{"formula": "GaAlO3", "sg": "R-3, No. 148", "case": "(11-20) slab, 4.9 Å thick layer", "xc": "r2SCAN meta-GGA", "ionization potential [eV]": 7.0}
{"formula": "ordered W0.25Mo0.75S2", "sg": "Cm, No. 8", "case": "two-dimensional (2D) nanosheet, number of layers: 1", "xc": "DFT (PBE)", "ionization potential [eV]": 5.9}
{"formula": "wurtzite germanium carbide", "sg": "P63mc, No. 186", "case": "(10-10) slab, hydrogen-terminated film, 16.9 Å thick", "xc": "HSE06@PBE", "ionization potential [eV]": 4.8}
{"formula": "rubidium sulfide", "case": "(111)-oriented film, around 9 angstroms thick, outermost rubidium swapped out for cesium", "xc": "HSE06@PBE", "ionization potential [eV]": 3.2}
{"formula": "GeSe", "case": "sheet", "xc": "HSE06@PBE", "ionization potential [eV]": 4.9}
{"formula": "cubic K2SiF6", "sg": "Fm-3m", "case": "(110) surface, 8.8 Å film", "xc": "r2SCAN meta-GGA", "ionization potential [eV]": 8.8}
{"formula": "Ga2NP", "sg": "R3m, No. 160", "case": "(11-20) slab, 3.5 Å thick layer", "xc": "DFT-LDA", "ionization potential [eV]": 5.9}
{"formula": "lutetium oxyfluoride", "sg": "R-3m, No. 166", "case": "(0001) slab, 12.4 Å thick layer", "xc": "DFT-LDA", "ionization potential [eV]": 6.9}